First-principles data

We ran GGA-PBEsol on monoclinic hafnium(IV) oxide (space group P21/c) (+3% biaxial strain in (001), no Poisson relaxation) and found that its mean in-plane stress (negative in compression) is 14.32 GPa.